Simulation summary

Calculations on tetragonal Al4 W5 [I4/mmm] with EAM (force field) (remark: doubtful: it relaxed to a cell whose proportions differ from the given one's by over 8%) yield a volume of 16.7 Å³ per atom. With HSE06, we obtain for orthorhombic B3 Co6 Ge1 Hf3 Si2 [Fmm2] (-2.25% equibiaxial strain in (001)) a volume of 11.3 Å³ per atom. Calculations on Mg3Cu3P4 [P-43m] with MACE-MPA-0 (machine-learned potential) yield a volume of 18.2 Å³ per atom. Calculations on monoclinic As1 Cs1 Cu1 [C2/m] (-1.5% equibiaxial strain in (100)) with r²SCAN+D3(BJ) yield a volume of 29.9 Å³ per atom.